Q: What does r2SCAN meta-GGA give for a Ga atom (bonded to 4 O; 3.84 Å from the defect) at interstitial H (charge -1; as H on metal; nearest metals Zn at 1.7 Å, In at 2.1 Å, Zn at 2.9 Å, Ga at 3.0 Å and In at 3.2 Å) in InGaZnO4 (amorphous) (remark: such values missed their lab check; a learned potential made the glass; usually not the lowest form at this charge; includes a lasting rearrangement of the glass)?
A: The ⁷¹Ga QCC (C_Q) is 27.7 MHz and the η (EFG) is 0.32.

Q: What does r2SCAN meta-GGA give for a Ga atom (bonded to 5 O; 3.92 Å from the defect) at an O vacancy holding one H (charge +1; as H on metal; the missing O was bonded to 3 Ga; nearest metals Ga at 1.9 Å, Ga at 2.2 Å, Ga at 2.3 Å, Ga at 3.3 Å and Ga at 3.7 Å) in amorphous Ga2O3 (remark: such values missed their lab check; a learned potential made the glass)?
A: The ⁷¹Ga QCC (C_Q) is -27.8 MHz and the η (EFG) is 0.60.

Q: What does LAK on r2SCAN geometries give for a Ga atom (with a share of the trapped electrons; neighbours O at 1.89, 2.01 and 2.05 Å; nearest metal Zn at 2.41 Å; 2.92 Å from the defect) at interstitial H (charge -1; as a hydroxyl; nearest metals Ga at 2.4 Å, Zn at 2.4 Å, Ga at 2.7 Å, Ga at 2.8 Å and Ga at 2.8 Å) in gallium zinc oxide (amorphous, 1 Ga per 1 Zn) (remark: such values missed their lab check; a learned potential made the glass; metals trap two of the electrons, and in HSE06 such forms are almost never as stable as charge +1; includes a lasting rearrangement of the glass)?
A: The ⁷¹Ga QCC (C_Q) is -40.3 MHz and the η (EFG) is 0.36.

Task: estimate the r2SCAN with semicore states result for a Ga atom (bonded to 5 O at 1.83 to 2.21 Å) in amorphous In-Ga-Zn oxide (In:Ga:Zn = 1:3:6) (defect-free, quenched sample 2) (remark: such values missed their lab check; a learned potential made the glass).
Answer: ⁷¹Ga QCC (C_Q) -24.9 MHz

Task: estimate the LAK on r2SCAN geometries result for a Ga atom (neighbours O at 1.83, 1.85 and 1.86 Å; H at 1.60 Å; nearest metal Ga at 3.10 Å; 1.6 Å from the defect) at an O vacancy holding one H (charge +1; as H on metal; the missing O was bonded to 2 In and 1 Ga; nearest metals Ga at 1.8 Å, In at 2.2 Å, In at 2.4 Å, Ga at 3.4 Å and Zn at 3.5 Å) in amorphous In-Ga-Zn oxide (In:Ga:Zn = 3:1:2) (remark: such values missed their lab check; a learned potential made the glass).
Answer: ⁷¹Ga QCC (C_Q) 7.5 MHz and η (EFG) 0.49

Task: estimate the LAK on r2SCAN geometries result for a Ga atom (bonded to 5 O; 3.74 Å from the defect) at interstitial H (charge -1; as H on metal; nearest metals In at 1.9 Å, In at 1.9 Å, Ga at 2.7 Å, Ga at 2.8 Å and Ga at 3.3 Å) in indium gallium oxide (amorphous, 1 In per 2 Ga) (remark: such values missed their lab check; a learned potential made the glass; usually not the lowest form at this charge).
Answer: ⁷¹Ga QCC (C_Q) -10.4 MHz

Q: What does LAK on r2SCAN geometries give for a Ga atom (bonded to 4 O; 2.57 Å from the defect) at interstitial H (charge -1; as H on metal; nearest metals Ga at 1.6 Å, Ga at 2.6 Å, Ga at 3.1 Å, Ga at 3.2 Å and Ga at 3.3 Å) in indium gallium oxide (amorphous, 1 In per 5 Ga) (remark: such values missed their lab check; a learned potential made the glass; usually not the lowest form at this charge)?
A: The ⁷¹Ga QCC (C_Q) is 8.6 MHz.

Task: estimate the LAK on r2SCAN geometries result for a Ga atom (bonded to 4 O; 2.66 Å from the defect) at an O vacancy holding one H (charge -1; as H on metal; the missing O was bonded to 1 In and 2 Ga; nearest metals Ga at 1.9 Å, In at 2.5 Å, Ga at 2.7 Å, In at 3.0 Å and In at 3.6 Å) in non-crystalline In–Ga–Zn oxide with [In]:[Ga]:[Zn] = 1:2:1 (remark: such values missed their lab check; a learned potential made the glass; metals trap two of the electrons, and in HSE06 such forms are almost never as stable as charge +1; includes a lasting rearrangement of the glass).
Answer: ⁷¹Ga QCC (C_Q) -30.1 MHz